DFT results

elementary step *Al(N(CH3)2)2Br → *Al(N(CH3)2)2 + *Br over the Al-terminated Al3Ti (110) facet
functional: optB88-vdW//rev-vdW-DF2
remark: this method puts whole depositions too far uphill
energy change of the surface reaction, each species adsorbed on its own: 0.28 eV

the reaction Si2H6* → SiH3SiH2* + H* on Ir(111) precovered with 7.8 Si per nm², 1.03 nm² cell
functional: optB88-vdW//rev-vdW-DF2
remark: not checked against measurements
energy change of the surface reaction, each species adsorbed on its own: -1.02 eV

bond-breaking step that turns adsorbed HCN into adsorbed CN plus hydrogen adatom on Al/Sc-terminated Al3Sc(111)
functional: rev-vdW-DF2
remark: not checked against measurements; the surface itself rearranges
energy change of the surface reaction, each species adsorbed on its own: -0.07 eV

bare C54-phase TiSi2(001), reaction SiMe3(NMe2) → C5H14NSi* + H* (by C-H scission; SiMe3(NMe2) = (dimethylamino)trimethylsilane), slab cell with a surface area of 1.57 nm²
functional: r2SCAN+rVV10
remark: not checked against measurements; other bonds change too; the slab has a lower form
reaction energy with the products still adsorbed, referenced to the separated reactants: -0.45 eV

the reaction RuOF4* + BH2* → RuOF3* + BH2F* on Ru(0001)
functional: optB88-vdW//rev-vdW-DF2
remark: this method puts whole depositions too far uphill; a bond is so stretched that an adsorbate may be little more than its pieces
energy change of the surface reaction, each species adsorbed on its own: -1.33 eV

α-cristobalite SiO2(101) with 4.9 single silanols per nm², reaction O-HfCl3* + O → O-HfOCl2* + Cl (ligand's substitution by a radical; following O-H* + HfCl4 → O-HfCl3* + HCl; the grafted Hf is bonded to one O and one OH of the surface), 1.63 nm² cell
functional: ωB97M-V//r2SCAN+rVV10
remark: not checked against measurements
energy change on going from the separated reactants to the separated products: 0.37 eV

amorphous organosilicate dielectric (SiCOH) with a CH2 bridge fraction of 0.25 (model composition Si32C16O48H32), reaction Si-O + HCl → Si-Cl + H-O of one molecule with one Si-O bond, site-averaged over 3 representative bonds
functional: r2SCAN on r2SCAN+rVV10 geometries
remark: the same calculation in r2SCAN+rVV10 missed its lab check on reaction energies; the glass is a bond-switching model; at some sites the attacked bond doesn't fully break
ΔE_rxn (vs. free molecule + empty glass, negative = favourable): 1.36 eV

otherwise clean Si0.5Ge0.5(001)-2×1, strained to the lattice of Si (−2.0%), reaction PH2* → PH* + H* (decomposition of an adsorbed fragment; the group's H moves to a surface Si atom that is two bonds from its site, and its P atom bonds to a surface Ge atom that is two bonds from its site) at the two atoms of one dimer (Si-PH2 and Si-H), 2.36 nm² cell
functional: RPBE//r2SCAN+rVV10
remark: not checked against measurements; a state with two lone dangling bonds may have a lower, spin-polarized form; one random arrangement of the alloy; the reference surface relaxed to a lower form
reaction energy: 0.54 eV